DFT results

According to r2SCAN meta-GGA, MoRe₂B₆ (space group #63) has a formation energy of -0.43 eV per atom. At the r2SCAN meta-GGA level, Li₅Pt₂Ge₄ (space group #164) shows a formation energy of -0.47 eV per atom. At the r2SCAN+rVV10 level, BaY₃Te₄ (space group #166) shows a formation energy of -1.67 eV per atom. According to r2SCAN+rVV10, ScZrSb (space group I4/mmm) has a formation energy of -0.85 eV per atom. According to r2SCAN meta-GGA, Tc₃CO (space group #164) has a formation energy of -0.53 eV per atom. At the r2SCAN meta-GGA level, MoTc (space group #221) shows a formation energy of 0.07 eV per atom. According to r2SCAN+rVV10, AgCuAl2Te4 (space group I-4) has a formation energy of -0.39 eV per atom. According to r2SCAN+rVV10, BaCu₂SnTe₂Se₂ (space group #152) (NM calculation) has a formation energy of -0.72 eV per atom. According to rev-vdW-DF2, Pb₃AsF₃ (space group #156) has a formation energy of -1.51 eV per atom. According to r2SCAN+rVV10, BaBiO2Br (space group Pnma) has a formation energy of -2.17 eV per atom. At the r2SCAN meta-GGA level, PdPt4Ga12 (space group P-3m1) shows a formation energy of -0.48 eV per atom. At the r2SCAN meta-GGA level, ScBO₃ (space group #155) shows a formation energy of -3.25 eV per atom. According to r2SCAN meta-GGA, Na₆CuIn₇Se₁₄ (space group #146) has a formation energy of -0.91 eV per atom. According to r2SCANh, Ga4Al2P4S3 (space group Pmn21) has a formation energy of -0.81 eV per atom. At the r2SCAN+rVV10 level, Ca₄Sn₃S₅ (space group #139) shows a formation energy of -1.57 eV per atom. At the r2SCAN+U level, Mg₄WO₅ (space group #166) shows a formation energy of -2.47 eV per atom. At the r2SCAN meta-GGA level, Rb₂ZrTe₃ (space group #14) shows a formation energy of -1.23 eV per atom. At the r2SCAN meta-GGA level, Co₂GaGe₂ (space group #164) shows a formation energy of -0.07 eV per atom. At the r2SCAN meta-GGA level, MgCdZnAs₂ (space group #156) shows a formation energy of -0.36 eV per atom. At the r2SCAN meta-GGA level, CaGa2O4 (space group P2/m) shows a formation energy of -2.36 eV per atom. According to r2SCAN meta-GGA, TiTa₂N₃ (space group #194) has a formation energy of -1.50 eV per atom. According to HSE06 hybrid DFT, TlBaTiNbO6 (space group R3m) has a formation energy of -2.64 eV per atom. According to HSE06 hybrid DFT, MgCd4O5 (space group C2/m) has a formation energy of -1.34 eV per atom. At the r2SCAN+rVV10 level, Na4Zn2SnGeS8 (space group P1) shows a formation energy of -0.98 eV per atom.